Within phonons alone in r2SCAN, at 300 K, CaLuAlSi2 (No. 62) is found to have a mean free path of conduction electrons at 300 K with the r2SCAN meta-GGA of 13.3 nm.
Ti4NbN4 (No. 87) was studied in phonons alone in r2SCAN, at 300 K, where its mean free path of conduction electrons at 300 K with the r2SCAN meta-GGA equals 4.1 nm.